Simulation summary

| crystal | space group | case | functional | result |
|---|---|---|---|---|
| ZrW₂Mo | #10 | at 5 GPa | EAM (force field) | mean atomic volume 16.7 Å^3/atom |
| Pt3Zn3Sb2 | Pmm2 | at 2 GPa | DFT-PBEsol | mean atomic volume 16.7 Å^3/atom |
| defect chalcopyrite HgGa₂Se₄ | - | -3% biaxial strain in the (110) plane, other dimensions held | DFT-r2SCAN | average electron effective mass 0.14 m_e |
| Cs₂AuSbCl₆ | #123 | at 3 GPa | DFT-PBEsol | mean atomic volume 27.6 Å^3/atom |
| CoAl | #166 | -0.75% uniaxial strain along [11-20] | DFT-PBE | magnetization M 0.32 μB per atom |
| Al₂NP | #160 | -1.2% biaxial strain in the (0001) plane | DFT-PBEsol | frequency of the lowest Γ-point optical mode (negative values denote imaginary frequencies) 146.3 1/cm |
| ScMn₂Sb₂ | #164 | - | DFT-PBE | magnetization M 0.00 μB per atom |
| Zn4NSbBr2 | I-4m2 | - | PET-OMAD-S (machine-learned potential) | mean atomic volume 19.0 Å^3/atom |
| Ca2ZrHfO6 | P4mm | - | PBE0 | theoretical E_gap 5.83 eV |
| Heusler Ru₂FeSi | - | - | DFT-PBE | magnetization M 0.97 μB per atom |
| HfZrCu₆B | #99 | - | DFT-PBE | electronic density of states near the Fermi level (within about 0.2 eV) 0.787 states/eV per atom |
| AgInTe₂ | #160 | - | DFT-PBEsol | electronic density of states near the Fermi level (within about 0.2 eV) 0.204 states/eV per atom; ⟨vF⟩ 3.317 10⁵ m/s |